Computed values

Formula	Symmetry	Case	Theory	Remark	Result
tetragonal TiCrC₂ (titanium chromium carbide)	P4/mmm, #123	-	DFT (PBE)	doubtful	volume 9.2 Å³ per atom
cubic In₄As₃N	P-43m, #215	-	rVV10	doubtful	density of states within about 0.2 eV of the Fermi level 0.131 states/eV per atom
Mg2SnS3	P-3m1	-	DFT (PBEsol)	-	lowest optical phonon at the zone centre (negative if imaginary) 74.64 cm⁻¹
tetragonal Ag-In compound AgIn₃	I4/mmm, #139	-	DFT (PBEsol)	-	lattice constant a 4.500 Å; lattice constant c 8.833 Å; density 8.397 g/cm³; mean distance to the nearest neighbour 3.153 Å; shortest distance from Ag to its first shell of neighbours 3.153 Å; longest distance from Ag to its first shell of neighbours 3.182 Å
Ba2YNbO6	Fm-3m	-	DFT (PBE)	-	Poisson's ratio (Hill average) 0.257; longitudinal speed of sound in a polycrystal 6.353 km/s; transverse speed of sound in a polycrystal 3.632 km/s; elastic Debye temperature 482.3 K
hexagonal Ba-Bi compound Ba₅Bi₃	P6₃/mcm, #193	-1% uniaxial strain along [1-100]	PET-OMat-S (machine-learned potential)	-	energy relative to the unstrained cell 0.657 meV/atom; uniaxial stress, positive in tension -0.436 GPa
TaMoN2	P3m1	-0.5% uniaxial strain along [0001]	DFT (PBEsol)	-	calculated band gap 0.00 eV
tetragonal Ta₅Ge₃ (tantalum germanide)	I4/mcm, #140	+3.6% biaxial strain in the (001) plane, other dimensions held	DFT (PBEsol)	-	mean distance to the nearest neighbour 2.689 Å; shortest distance from Ge to its first shell of neighbours 2.651 Å; longest distance from Ge to its first shell of neighbours 2.993 Å